Relaxed structures from a DFT study of P on N's site at the threading mixed (a+c) dislocation in AlN (P63mc)

They can include metastable forms and reference structures, such as a clean host or a free molecule. Learned potentials proposed many of the starting structures, and made any amorphous part.

The defect in the dipole's cell (Al336N335P, charge +1, net moment 1 μB), relaxed in r2SCAN:
672
Lattice="18.421 -18.8895 1.8583 18.7425 18.8895 -2.6399 0 0 9.9566" pbc="T T T"
N 13.569 11.743 -1.657
N 22.897 11.658 -1.546
Al 27.484 7.241 -1.421
N 16.716 11.742 -1.441
N 19.838 11.697 -1.415
Al 25.937 9.859 -1.277
N 21.572 14.377 -1.273
N 15.369 14.525 -1.304
N 18.504 14.417 -1.226
Al 26.062 4.589 -1.06
Al 24.432 7.214 -1.089
Al 13.519 9.892 -1.126
Al 15.119 7.185 -0.988
Al 22.877 9.875 -1.002
Al 24.465 12.523 -1.021
N 20.404 17.101 -0.961
Al 23.028 4.528 -0.853
Al 18.263 7.209 -0.88
Al 21.367 7.204 -0.913
Al 16.665 9.911 -0.923
Al 19.793 9.893 -0.884
Al 15.163 12.66 -0.891
N 17.329 17.167 -0.935
Al 27.886 2.046 -0.789
Al 16.835 4.508 -0.796
Al 19.954 4.518 -0.773
Al 18.318 12.599 -0.773
Al 21.416 12.571 -0.816
Al 31.406 1.246 -0.662
Al 24.823 1.876 -0.693
Al 34.498 0.992 -0.628
Al 18.674 1.818 -0.584
Al 21.754 1.825 -0.615
Al 17.029 15.345 -0.566
Al 20.1 15.288 -0.56
Al 29.55 -0.468 -0.53
Al 26.575 -0.725 -0.423
N 31.868 4.674 -0.319
Al 18.932 18.02 -0.253
Al 28.272 -3.233 -0.08
Al 9.442 0.449 -0.068
Al 33.412 3.708 -0.095
N 7.099 4.414 -0.009
Al 6.556 0.778 0.061
Al 3.501 0.87 0.071
Al 27.173 -6.236 0.17
P 30.461 -4.043 0.204
Al 13.176 -3.685 0.228
N 28.975 4.652 0.311
N 8.837 7.099 0.31
Al 5.433 3.537 0.394
N 10.376 4.267 0.485
N 27.434 7.256 0.458
N 10.41 9.913 0.474
N 8.719 -4.667 0.628
Al 8.622 3.428 0.608
N 25.896 9.885 0.607
Al 11.766 -6.373 0.701
Al 30.366 -6.331 0.655
Al 30.545 3.895 0.716
Al 7.194 6.204 0.706
N 11.967 7.109 0.667
N 7.173 -7.274 0.786
N 26.047 4.565 0.82
N 24.411 7.215 0.797
N 13.54 9.908 0.792
Al 29.013 6.412 0.872
N 15.133 7.177 0.925
N 22.851 9.891 0.89
N 24.414 12.563 0.866
Al 10.256 -9.019 0.967
Al 10.273 -3.875 0.992
N 32.706 -1.506 0.979
N 13.678 4.405 0.969
N 23.038 4.512 1.04
N 18.271 7.204 1.024
N 21.364 7.202 0.982
Al 27.47 9.012 1.031
N 16.67 9.916 0.986
N 19.782 9.904 1.015
N 15.177 12.669 1.024
N 27.938 1.965 1.096
N 16.855 4.488 1.111
N 19.971 4.505 1.126
Al 10.362 6.114 1.052
N 18.299 12.621 1.131
N 21.379 12.599 1.081
Al 8.745 -6.415 1.196
N 5.827 -4.575 1.166
N 31.438 1.389 1.233
N 24.859 1.836 1.207
Al 11.94 8.953 1.218
Al 32.471 -3.286 1.306
N 29.554 -0.506 1.338
N 34.521 1.063 1.278
N 12.501 1.608 1.33
N 15.604 1.759 1.312
N 18.697 1.799 1.317
N 21.782 1.804 1.286
Al 25.979 6.353 1.297
N 20.045 15.325 1.34
N 16.978 15.366 1.338
Al 27.615 3.755 1.372
Al 13.559 6.246 1.429
Al 24.41 8.988 1.366
Al 13.58 11.705 1.42
N 7.798 -1.969 1.499
N 20.511 -0.906 1.519
N 23.584 -0.893 1.493
N 26.63 -0.799 1.47
Al 12.16 3.433 1.545
Al 22.927 6.309 1.538
Al 15.096 8.992 1.485
Al 22.917 11.652 1.543
N 4.734 -1.834 1.611
N 11.32 -1.333 1.631
N 14.35 -0.998 1.631
N 17.432 -0.92 1.561
Al 24.608 3.644 1.628
Al 16.721 6.302 1.605
Al 19.842 6.308 1.635
Al 18.233 9.003 1.595
Al 21.337 8.988 1.556
Al 16.722 11.707 1.627
N 18.88 18.058 1.645
N 22.326 -14.387 1.715
N 19.209 -14.338 1.73
Al 7.388 -3.75 1.727
N 19.231 -3.615 1.743
N 22.318 -3.616 1.715
Al 34.321 -0.749 1.652
Al 15.322 3.576 1.719
Al 21.545 3.613 1.744
Al 19.844 11.682 1.665
N 25.418 -3.587 1.759
N 28.426 -3.375 1.777
Al 31.317 -0.483 1.765
N 9.415 0.483 1.794
Al 18.45 3.609 1.774
N 33.385 3.792 1.776
Al 15.403 14.434 1.786
Al 21.565 14.355 1.814
N 16.151 -14.272 1.884
N 20.933 -11.687 1.872
N 24.082 -11.735 1.933
N 22.548 -9.021 1.93
N 20.934 -6.318 1.865
N 24.058 -6.32 1.9
N 16.168 -3.636 1.856
N 6.565 0.819 1.95
Al 23.363 0.926 1.92
Al 26.464 1.029 1.862
Al 29.59 1.429 1.91
Al 18.496 14.389 1.856
Al 18.847 -17.974 1.959
N 17.834 -11.646 1.968
N 19.428 -8.993 1.953
N 17.839 -6.311 1.952
Al 4.406 -3.643 1.986
Al 14.126 0.83 2.009
N 3.52 0.899 1.969
Al 17.193 0.895 1.986
Al 20.275 0.907 1.964
Al 33.049 2.013 2.04
N 16.341 -8.982 2.123
N 25.695 -9.026 2.056
N 27.219 -6.258 2.081
N 13.15 -3.761 2.095
Al 28.261 -1.568 2.147
Al 17.324 17.13 2.145
Al 20.387 17.076 2.118
Al 20.735 -15.294 2.219
N 14.766 -11.61 2.238
N 14.776 -6.344 2.176
Al 19.007 -1.803 2.198
Al 22.083 -1.796 2.166
Al 25.169 -1.75 2.16
Al 11.174 0.518 2.178
Al 17.666 -15.254 2.299
Al 15.942 -1.827 2.277
Al 9.491 -1.495 2.336
Al 6.352 -1.017 2.283
Al 3.257 -0.921 2.345
N 5.457 3.574 2.301
Al 22.474 -12.617 2.426
N 13.266 -8.974 2.439
Al 17.731 -4.509 2.444
Al 20.795 -4.508 2.364
Al 23.895 -4.497 2.379
Al 12.899 -1.972 2.392
Al 19.374 -12.579 2.45
Al 20.98 -9.903 2.508
Al 19.399 -7.201 2.516
Al 22.497 -7.214 2.484
Al 27.052 -4.409 2.489
N 8.64 3.438 2.5
N 30.407 3.704 2.485
Al 16.318 -12.535 2.637
Al 17.898 -9.879 2.613
Al 24.101 -9.932 2.554
Al 25.636 -7.196 2.586
N 11.714 -6.343 2.579
N 30.457 -6.209 2.578
Al 14.715 -4.554 2.646
N 7.224 6.224 2.615
N 11.725 -11.597 2.655
Al 16.341 -7.205 2.684
Al 8.197 1.592 2.656
Al 5.118 1.744 2.663
Al 2.041 1.807 2.669
Al 27.239 -9.956 2.759
N 10.205 -8.995 2.847
N 10.145 -3.658 2.763
Al 31.955 4.61 2.798
N 28.955 6.368 2.752
Al 14.838 -9.855 2.871
Al 28.779 -7.142 2.903
N 27.423 8.985 2.914
Al 13.295 -12.481 3.025
Al 13.295 -7.209 3.002
N 10.417 6.122 2.974
N 8.689 -6.361 3.075
Al 11.703 -4.555 3.096
N 32.327 -3.414 3.147
Al 7.101 4.373 3.054
N 11.973 8.955 3.134
Al 30.758 -4.452 3.246
N 27.52 3.67 3.239
N 25.928 6.316 3.183
Al 11.788 -9.852 3.255
N 13.585 6.238 3.339
N 24.372 8.97 3.254
N 13.568 11.764 3.326
Al 10.263 -7.248 3.442
N 12.141 3.447 3.436
Al 29.079 4.629 3.425
N 22.888 6.284 3.432
Al 8.804 7.079 3.371
N 15.103 9.007 3.395
N 22.897 11.658 3.432
N 34.27 -0.745 3.539
N 24.549 3.597 3.519
N 16.715 6.295 3.51
N 19.817 6.293 3.535
N 18.226 9.007 3.498
N 21.316 8.983 3.452
Al 10.369 9.885 3.539
N 16.721 11.733 3.535
N 7.287 -3.663 3.592
N 31.313 -0.539 3.636
N 15.3 3.559 3.626
N 21.501 3.581 3.642
Al 10.416 4.288 3.569
Al 27.483 7.242 3.557
N 19.839 11.696 3.564
Al 8.839 -4.625 3.746
N 18.418 3.586 3.677
Al 11.947 7.112 3.727
Al 25.937 9.859 3.701
N 21.57 14.377 3.707
N 15.375 14.48 3.68
N 23.323 0.884 3.821
N 26.432 0.96 3.763
N 29.546 1.324 3.8
N 18.497 14.415 3.758
N 18.865 -17.941 3.861
Al 7.222 -7.256 3.884
N 4.336 -3.596 3.877
N 14.1 0.796 3.904
N 17.16 0.862 3.885
N 20.236 0.873 3.865
N 33.035 2.049 3.922
Al 26.064 4.585 3.92
Al 24.432 7.213 3.889
Al 13.507 9.911 3.865
Al 32.685 -1.609 4.031
Al 13.655 4.445 4.03
Al 15.116 7.188 3.993
Al 22.877 9.874 3.977
Al 24.465 12.523 3.957
N 20.401 17.099 4.02
N 17.322 17.152 4.047
N 20.752 -15.266 4.121
N 18.97 -1.837 4.097
N 22.056 -1.831 4.066
N 25.154 -1.795 4.061
N 28.262 -1.697 4.052
N 11.155 0.55 4.053
Al 23.032 4.524 4.126
Al 18.263 7.208 4.1
Al 21.368 7.202 4.066
Al 16.666 9.908 4.059
Al 19.793 9.892 4.095
Al 15.166 12.634 4.101
N 17.672 -15.216 4.194
N 15.903 -1.866 4.172
N 9.433 -1.385 4.237
N 6.292 -0.962 4.186
N 3.2 -0.875 4.245
Al 27.896 2.035 4.199
Al 16.835 4.508 4.182
Al 19.956 4.517 4.205
Al 18.317 12.595 4.208
Al 21.415 12.57 4.164
N 19.373 -12.558 4.347
N 22.487 -12.593 4.329
Al 5.843 -4.598 4.265
N 17.692 -4.537 4.337
N 20.774 -4.53 4.263
N 23.903 -4.52 4.285
N 12.88 -2.026 4.27
Al 31.416 1.242 4.325
Al 24.839 1.859 4.286
N 20.976 -9.894 4.407
N 19.376 -7.209 4.412
N 22.493 -7.219 4.388
N 27.107 -4.444 4.419
Al 29.583 -0.491 4.443
Al 34.512 1.001 4.357
Al 12.503 1.672 4.401
Al 15.588 1.789 4.387
Al 18.676 1.817 4.394
Al 21.762 1.822 4.363
Al 17.006 15.334 4.426
Al 20.093 15.286 4.421
N 16.3 -12.509 4.523
N 17.877 -9.872 4.505
N 24.115 -9.924 4.462
N 25.652 -7.207 4.5
N 14.654 -4.59 4.53
Al 26.645 -0.794 4.549
N 8.146 1.658 4.546
Al 17.39 -17.021 4.587
N 16.299 -7.218 4.573
Al 7.746 -2.045 4.599
Al 17.417 -0.896 4.639
Al 20.493 -0.888 4.596
Al 23.573 -0.872 4.571
N 1.995 1.848 4.568
N 5.077 1.792 4.562
N 27.269 -9.962 4.674
Al 4.708 -1.867 4.689
Al 11.293 -1.214 4.728
Al 14.337 -0.956 4.707
N 31.875 4.684 4.661
Al 18.922 18.015 4.726
Al 19.25 -14.366 4.813
Al 22.349 -14.415 4.79
N 14.799 -9.862 4.756
N 28.813 -7.16 4.802
Al 19.22 -3.597 4.822
Al 22.306 -3.596 4.789
Al 25.428 -3.555 4.826
N 13.247 -12.501 4.904
N 13.237 -7.237 4.885
Al 20.924 -6.305 4.943
Al 16.168 -3.61 4.941
Al 9.443 0.449 4.91
Al 33.414 3.712 4.884
Al 16.213 -14.303 4.977
Al 20.947 -11.697 4.95
Al 24.074 -11.749 5.002
Al 19.438 -8.99 5.034
Al 22.54 -9.017 5.004
Al 17.844 -6.297 5.036
Al 24.036 -6.306 4.972
N 11.618 -4.635 4.963
Al 28.621 -3.45 5.018
Al 6.558 0.778 5.039
N 7.099 4.414 4.969
Al 17.87 -11.657 5.055
N 11.74 -9.876 5.136
Al 25.669 -9.03 5.123
Al 27.173 -6.253 5.149
N 30.399 -4.332 5.052
Al 3.505 0.87 5.05
Al 16.368 -8.978 5.212
Al 13.177 -3.685 5.206
Al 14.821 -11.628 5.331
N 10.204 -7.279 5.321
Al 14.797 -6.322 5.271
N 28.965 4.663 5.286
N 8.836 7.097 5.288
Al 5.434 3.537 5.372
N 27.431 7.26 5.437
Al 13.31 -8.984 5.534
Al 30.35 -6.219 5.542
N 10.377 4.267 5.463
N 10.401 9.908 5.454
N 8.719 -4.667 5.606
Al 8.623 3.428 5.586
N 11.966 7.113 5.645
N 25.894 9.887 5.586
Al 11.766 -6.373 5.679
Al 30.539 3.925 5.683
Al 7.194 6.203 5.684
Al 11.784 -11.621 5.754
N 7.173 -7.274 5.764
N 26.047 4.566 5.799
N 24.41 7.216 5.775
N 13.517 9.943 5.776
N 24.411 12.564 5.845
Al 10.255 -9.018 5.945
N 32.665 -1.579 5.926
N 13.678 4.408 5.947
Al 29.01 6.419 5.852
N 15.127 7.188 5.903
N 22.849 9.892 5.868
Al 10.273 -3.875 5.97
N 23.038 4.513 6.017
Al 10.362 6.116 6.03
N 18.269 7.208 6.003
N 21.362 7.203 5.96
Al 27.469 9.015 6.01
N 16.665 9.923 5.965
N 19.779 9.906 5.994
N 15.151 12.666 6.007
N 5.826 -4.575 6.145
Al 32.353 -3.394 6.122
N 27.945 1.964 6.081
N 16.854 4.492 6.089
N 19.971 4.506 6.105
N 18.287 12.62 6.11
N 21.374 12.599 6.06
Al 8.745 -6.414 6.175
N 31.451 1.35 6.221
N 24.861 1.835 6.182
Al 11.935 8.959 6.196
N 29.558 -0.53 6.313
N 34.516 1.035 6.259
N 12.502 1.609 6.308
N 15.604 1.761 6.29
N 18.698 1.8 6.295
N 21.783 1.805 6.263
Al 25.978 6.354 6.275
Al 24.408 8.989 6.344
N 20.024 15.322 6.319
N 16.914 15.357 6.321
N 26.637 -0.815 6.436
Al 27.615 3.756 6.352
Al 13.558 6.25 6.407
Al 13.51 11.781 6.374
N 17.343 -16.987 6.484
N 7.797 -1.969 6.478
N 17.433 -0.919 6.539
N 20.513 -0.906 6.496
N 23.587 -0.892 6.47
Al 12.16 3.434 6.522
Al 22.926 6.31 6.516
Al 15.083 9.012 6.457
Al 21.335 8.99 6.535
Al 22.914 11.654 6.522
N 4.733 -1.835 6.59
N 11.321 -1.332 6.61
N 14.351 -0.997 6.609
Al 34.289 -0.789 6.62
Al 24.607 3.643 6.604
Al 16.718 6.308 6.582
Al 19.84 6.31 6.613
Al 18.228 9.008 6.573
Al 16.702 11.719 6.607
Al 19.836 11.685 6.643
N 18.862 18.053 6.622
N 22.328 -14.386 6.694
N 19.211 -14.336 6.709
Al 7.387 -3.75 6.706
N 19.234 -3.614 6.72
N 22.324 -3.613 6.691
N 25.44 -3.58 6.729
Al 15.321 3.578 6.697
Al 21.545 3.614 6.722
Al 15.264 14.454 6.721
N 20.934 -11.686 6.85
N 20.935 -6.317 6.843
N 16.169 -3.636 6.834
Al 31.315 -0.515 6.753
N 9.415 0.483 6.772
Al 26.464 1.022 6.825
Al 18.449 3.611 6.751
N 33.388 3.78 6.753
Al 18.458 14.391 6.829
Al 21.552 14.357 6.791
Al 18.855 -17.972 6.939
N 16.154 -14.269 6.863
N 24.081 -11.736 6.911
N 17.836 -11.645 6.947
N 19.429 -8.992 6.931
N 22.548 -9.02 6.908
N 17.84 -6.31 6.931
N 24.058 -6.32 6.878
N 28.601 -3.446 6.936
N 6.565 0.819 6.928
N 3.52 0.898 6.948
Al 20.275 0.908 6.941
Al 23.363 0.927 6.896
Al 29.603 1.429 6.886
N 25.692 -9.028 7.034
Al 4.404 -3.643 6.966
Al 14.126 0.83 6.986
Al 17.193 0.896 6.964
Al 33.051 1.999 7.015
N 16.342 -8.981 7.101
N 27.203 -6.264 7.057
N 13.151 -3.76 7.073
Al 22.083 -1.795 7.141
Al 25.166 -1.747 7.135
Al 28.246 -1.571 7.109
Al 17.294 17.126 7.116
Al 20.374 17.075 7.094
Al 20.737 -15.293 7.198
N 14.769 -11.607 7.215
N 14.777 -6.343 7.154
Al 19.007 -1.802 7.176
Al 11.174 0.519 7.157
Al 17.669 -15.25 7.279
Al 20.797 -4.507 7.341
Al 23.899 -4.495 7.346
Al 15.943 -1.827 7.255
Al 9.491 -1.494 7.314
Al 6.351 -1.018 7.262
Al 3.254 -0.922 7.324
N 5.456 3.573 7.279
Al 19.375 -12.578 7.429
Al 22.474 -12.617 7.405
N 13.266 -8.973 7.417
Al 17.732 -4.508 7.422
Al 27.029 -4.419 7.449
Al 12.899 -1.971 7.37
N 30.409 3.697 7.446
Al 20.98 -9.903 7.486
Al 24.099 -9.932 7.533
Al 19.399 -7.2 7.494
Al 22.497 -7.213 7.463
N 30.366 -6.149 7.451
N 8.641 3.438 7.478
Al 16.319 -12.533 7.615
N 11.725 -11.595 7.633
Al 17.899 -9.878 7.591
Al 25.63 -7.2 7.57
N 11.714 -6.342 7.557
Al 14.715 -4.554 7.624
Al 8.197 1.592 7.634
Al 5.117 1.743 7.642
Al 2.039 1.805 7.648
N 7.223 6.223 7.593
Al 27.236 -9.958 7.736
Al 16.342 -7.204 7.662
Al 30.263 -4.255 7.705
N 10.144 -3.658 7.741
N 28.958 6.366 7.731
Al 14.839 -9.853 7.849
N 10.204 -8.994 7.826
Al 28.774 -7.14 7.849
Al 31.958 4.6 7.773
N 27.424 8.984 7.892
Al 13.298 -12.473 8.005
Al 13.295 -7.208 7.98
N 32.129 -3.472 7.971
Al 7.101 4.372 8.032
N 10.416 6.12 7.952
N 8.688 -6.36 8.054
Al 11.703 -4.554 8.074
N 11.971 8.949 8.114
Al 11.788 -9.85 8.233
N 27.521 3.682 8.217
N 25.927 6.319 8.16
N 24.371 8.971 8.232
N 13.585 6.237 8.318
Al 8.803 7.076 8.349
Al 10.263 -7.247 8.421
N 12.14 3.446 8.414
Al 29.088 4.625 8.405
N 22.887 6.286 8.41
N 15.11 9 8.366
N 21.315 8.984 8.43
N 34.225 -0.769 8.509
N 24.544 3.606 8.494
Al 10.415 4.287 8.546
N 16.716 6.293 8.487
N 19.817 6.295 8.513
N 18.225 9.01 8.476
Al 10.364 9.877 8.514
N 7.284 -3.663 8.571
N 31.281 -0.545 8.63
N 15.299 3.559 8.604
N 21.498 3.583 8.62
Al 8.838 -4.624 8.724
N 26.404 0.993 8.726
N 18.417 3.586 8.654
Al 11.946 7.108 8.706
N 18.865 -17.946 8.839
N 20.231 0.874 8.842
N 23.313 0.89 8.798
N 29.539 1.339 8.773
Al 7.22 -7.255 8.862
N 4.328 -3.597 8.856
N 14.099 0.796 8.882
N 17.157 0.862 8.863
N 33.028 2.045 8.896
N 22.041 -1.831 9.042
N 25.123 -1.784 9.04
N 28.157 -1.568 8.986
Al 32.631 -1.638 9.02
N 11.154 0.551 9.031
Al 13.654 4.444 9.008
N 20.751 -15.268 9.1
N 18.964 -1.837 9.075
N 17.671 -15.224 9.173
Al 5.838 -4.597 9.244
N 20.761 -4.533 9.24
N 12.878 -2.026 9.248
N 15.9 -1.866 9.15
N 9.431 -1.385 9.215
N 6.289 -0.962 9.164
N 3.192 -0.876 9.223
N 19.372 -12.56 9.325
N 22.487 -12.593 9.307
N 17.687 -4.538 9.315
N 23.862 -4.524 9.252
N 26.979 -4.444 9.342
N 20.975 -9.896 9.386
N 24.114 -9.924 9.44
N 19.374 -7.211 9.39
N 22.489 -7.222 9.366
Al 12.502 1.672 9.379
Al 15.587 1.789 9.365
N 16.3 -12.513 9.501
N 17.876 -9.873 9.483
N 25.651 -7.206 9.484
N 14.652 -4.59 9.508
N 8.145 1.658 9.524
N 1.99 1.846 9.546
N 5.074 1.791 9.54
Al 17.385 -17.032 9.564
N 16.298 -7.219 9.551
Al 7.744 -2.044 9.577
Al 17.413 -0.896 9.618
Al 20.484 -0.887 9.575
Al 23.548 -0.865 9.552
N 27.266 -9.965 9.652
N 14.798 -9.864 9.735
Al 4.702 -1.866 9.667
Al 11.291 -1.214 9.705
Al 14.335 -0.956 9.686
Al 19.249 -14.369 9.791
Al 22.348 -14.416 9.768
N 28.82 -7.165 9.778
Al 19.213 -3.597 9.801
Al 22.284 -3.596 9.768
Al 25.351 -3.552 9.81
N 13.248 -12.507 9.883
Al 20.946 -11.699 9.928
N 13.237 -7.237 9.864
Al 20.921 -6.306 9.921
N 11.618 -4.635 9.942
Al 16.166 -3.61 9.92
Al 16.213 -14.308 9.955
Al 17.869 -11.659 10.034
Al 24.074 -11.749 9.98
Al 19.437 -8.991 10.013
Al 22.538 -9.019 9.983
Al 17.842 -6.298 10.014
Al 24.03 -6.306 9.951
N 11.74 -9.878 10.114
Al 25.668 -9.029 10.102
Al 16.367 -8.98 10.19
Al 14.797 -6.323 10.249
Al 14.822 -11.631 10.31
N 10.204 -7.279 10.3
Al 13.31 -8.985 10.512
Al 11.786 -11.623 10.732
N 17.334 -16.994 11.459
